Simulation summary

## added nitrogen atom in amorphous Ru80P20, in one cell, at the most stable site, with nearby atoms Ru 1.94, Ru 1.95, Ru 1.97, Ru 2.05, Ru 2.17 Å away, without zero-point energy
RPBE on rescaled r2SCAN geometries results
remark: not checked against measurements; a learned potential made the glass
solution energy at the most stable site (per atom, from N2 gas): 0.99 eV